DFT results

Formula & Space group & System & Method & Remark & Isotropic ⁹¹Zr hyperfine coupling a [MHz] \\
\hline
monoclinic ZrO2 & P21/c & Sc on Zr's site next to interstitial H, charge -1, spin 1/2, about C1 symmetry, nucleus: Zr with 7 O at 2.04 to 2.29 Å, 3.39 Å from the atom with the most spin & DD-PBE0 on HSE06 geometries & hardly checked against measurements for such a metal; this charge is never the stable one; much of the isotropic part may be the PAW potential's error; the isotropic part is numerically unsure by about 3 MHz; the orbital term is left out, and may be large; the isotropic part lacks core polarization & 9.78 \\